First-principles data

Task: estimate the r2SCANh result for Cd2Ga8Sb8TeS (space group Pm) (remark: doubtful: it includes the strain energy of another functional's geometry).
Answer: E<sub>mix</sub> (ref. CdGa<sub>4</sub>Sb<sub>4</sub>S and CdGa<sub>4</sub>Sb<sub>4</sub>Te, both R3m) -0.448 meV per atom